Computed values

We ran PBEsol on the Y-Ti-Ir-Al compound YTiIr2Al (I-4m2, No. 119) and found that its ΔHf is -0.84 eV/atom.